Crystal & Symmetry & Theory & Elastic Debye temperature [K] \\
\hline
In3P2Sb & Imm2 & PET-OMat-S (machine-learned potential) & 247.8 \\
tetragonal HgMg₂SeTe₂ & #119 & GGA-PBE & 173.7 \\
monoclinic ordered Al₀.₁₂₅Ga₀.₈₇₅P₀.₁₂₅As₀.₈₇₅ & #8 & MACE-MPA-0 (machine-learned potential) & 312.5 \\
monoclinic In₂Hf₂O₇ & #12 & GGA-PBE & 262.4 \\
δ-TaN & Fm-3m & GGA-PBE & 418.1 \\
orthorhombic ordered Al₀.₇₅In₀.₂₅Sb₀.₅As₀.₅ & #25 & SevenNet-l3i5 (machine-learned potential) & 237.5 \\
SnSiN2O & Cc & GGA-PBEsol & 452.1 \\
monoclinic In₂Ga₃AlN₆ & #6 & PET-OMat-S (machine-learned potential) & 534.0 \\